Simulation summary

PBEsol run on FeHgO (C2/m, No. 12) finished: K0 = 53 GPa
r2SCAN run on CoMgSn (P4/nmm, No. 129) (remark: doubtful) finished: K0 = 71 GPa
SevenNet-l3i5 (machine-learned potential) run on AgSr₂Zn (P4/mmm, No. 123) finished: K0 = 23 GPa
EAM (force field) run on Al₈MoNiTaTi (P3m1, No. 156) (remark: doubtful: it relaxed to a cell whose proportions differ from the given one's by over 8%) finished: K0 = 98 GPa
PBEsol run on Nb₃Ru₁₂Ta (Im-3m, No. 229) finished: K0 = 298 GPa
PBEsol run on NbNi (P4/mmm, No. 123) finished: K0 = 210 GPa
MACE-MPA-0 (machine-learned potential) run on Bi₃Cs₃S₃Se₂Te (Cm, No. 8) finished: K0 = 31 GPa
PBEsol run on Rh₃Ru (I4/mmm, No. 139) finished: K0 = 309 GPa